## cubic BaSrZnWO6 (space group F-43m, #216)
r2SCAN results
distance to the next valence band: 0.00 eV